Compound, Space group, System, Functional, Remark, Quadrupole coupling eQVzz/h of ²⁷Al [MHz], Net spin on the atom (in its Voronoi cell) [electrons]
w-AlN, -, "O_N-Ga_Al pair, charge 0, spin 1/2, about Cs symmetry, nucleus: Al with 4 N at 1.87 to 1.90 Å, 6.27 Å from the atom with the most spin, mean of 2 alike", PBEsol on HSE06 geometries, this charge is never the stable one, 2.14, 0.003
α-Al₂O₃, No. 167, "Ge_Al-F_O pair, charge -1, spin 1/2, about C1 symmetry, nucleus: Al with 6 O at 1.87 to 2.03 Å, 3.03 Å from the atom with the most spin", DD-PBE0 on HSE06 geometries, this charge is never the stable one, 3.34, 0.044